Crystal; Space group; Case; Method; Remark; Activation energy for net-transport (non-tracer) diffusion of whole formula units in the basal plane at 300 °C [eV]; Base-10 logarithm of the in-plane (basal) formula-unit diffusion coefficient for net, non-tracer transport, in cm²/s, at 100 °C; Base-10 logarithm of the in-plane (basal) formula-unit diffusion coefficient for net, non-tracer transport, in cm²/s, at 300 °C; Base-10 logarithm of the in-plane (basal) formula-unit diffusion coefficient for net, non-tracer transport, in cm²/s, at 400 °C
WSi2; No. 139; Si excess of 0.2 at.%; PBEsol + transition-state theory with r2SCAN vibrations; "the same calculation in r2SCAN missed its lab check on diffusion in compounds; a lower path may exist; may not be converged with the cell's size"; 5.12; -71.9; -47.8; -41.1